Calculated properties

* vacuum-separated Hf0.5Zr0.5O2 (211) slab containing 5 cation planes and constructed from the antipolar orthorhombic structure (space group Pbca), indexed with a = 10.0 Å, b = 5.2 Å, c = 5.1 Å, alternating Hf/Zr planes, +1.5% in-plane biaxial strain, unpassivated: r2SCAN+rVV10 (remark: not checked against measurements; it may have no barrier to the lower form; only metastable) interlayer separation Δz between cation planes 1 and 2 (plane 1 on the higher-vacuum-level side) 2.916 Å, interlayer separation Δz between cation planes 2 and 3 (plane 1 on the higher-vacuum-level side) 2.912 Å, interlayer separation Δz between cation planes 3 and 4 (plane 1 on the higher-vacuum-level side) 2.912 Å, interlayer separation Δz between cation planes 4 and 5 (plane 1 on the higher-vacuum-level side) 2.917 Å